Computed values

Calculations on monoclinic BeZn2CdSeTe3 (Cm, #8) with DFT (PBEsol) (remark: doubtful) yield a direction-averaged optical dielectric constant of 8.267 and a directionally averaged long-wavelength refractive index of 2.875.